## V_As defect in the vicinity of the interface between Al₂O₃ and the In-terminated (001) surface of InAs, 2.0 Å into the InAs from interface 1, the upper cation-terminated (001) face of InAs against Al2O3, at a site bonded to 4 In
DFT-HSE06 results
remark: one site in one model; one charge is only metastable; includes a wider rearrangement of the stack; the defect moves or rebonds away from this site; not converged with the cell's size; this method missed its lab check
thermodynamic charge-state transition energy (+3/+2) from the valence band top of InAs: 0.39 eV
CTL (+3/+2) depth below the InAs CBM: -0.14 eV
+3/+2 CTL referenced to the VBM of amorphous Al₂O₃: 2.73 eV
(+3/+2) charge transition level below the CBM of amorphous Al₂O₃: 2.71 eV
thermodynamic charge-state transition energy (-1/-3) from the valence band top of InAs: 1.50 eV
CTL (-1/-3) depth below the InAs CBM: -1.25 eV